| Formula | Space group | Method | Zr-site bond length averaged over the 4 nearest neighbours [angstrom] |
|---|---|---|---|
| ZrAl2ZnN4 | Pm | hybrid DFT (HSE06) | 2.046 |
| NbZr2C2 | C2/c | DFT (r2SCAN) | 2.329 |